Simulation summary

DFT-r2SCAN predicts that orthorhombic BaLaLuO$_2$ in Pmmn, #59 (2/2 SL) has an average distance between Lu and its 4 nearest neighbours of 2.216 Å.